At the LAK on r2SCAN geometries level, an O atom (bonded to 2 In and 2 Zn at 1.97 to 2.19 Å) in a-InGaZnO4 (cooling rate 270 K/ps) (defect-free, melt-quenched sample 2) (remark: such values missed their lab check; a learned potential made the glass) shows a quadrupole coupling C_Q of ¹⁷O of -2.38 MHz. At the HSE06 on r2SCAN geometries level, an O atom (bonded to 3 Ga; 3.29 Å from the defect) at an O vacancy holding one H (charge -1; as H on metal; the missing O was bonded to 2 Ga and 1 Zn; nearest metals Ga at 1.2 Å, Ga at 1.8 Å, Zn at 2.5 Å, Ga at 3.3 Å and Ga at 3.3 Å) in amorphous Ga-Zn oxide (Ga:Zn = 5:1) (remark: such values missed their lab check; a learned potential made the glass; metals trap two of the electrons, and in HSE06 such forms are almost never as stable as charge +1) shows a quadrupole coupling C_Q of ¹⁷O of 5.07 MHz. At the r2SCAN meta-GGA level, an O atom (bonded to 1 In and 2 Ga; 3.48 Å from the defect) at an O vacancy (charge 0; the missing O was bonded to 1 In and 2 Ga; nearest metals Ga at 1.6 Å, In at 2.2 Å, Ga at 3.1 Å, Ga at 3.7 Å and In at 3.8 Å) in indium gallium oxide (amorphous, 1 In per 1 Ga) (remark: such values missed their lab check; a learned potential made the glass; the sign means little, as η is near 1) shows a quadrupole coupling C_Q of ¹⁷O of -3.29 MHz and a field-gradient asymmetry η of 0.99. According to r2SCAN with semicore states, an O atom (bonded to 4 In at 2.14 to 2.24 Å) in amorphous form of In2O3 (defect-free, melt-quenched sample 1) (remark: such values missed their lab check; a learned potential made the glass) has a quadrupole coupling C_Q of ¹⁷O of -1.71 MHz.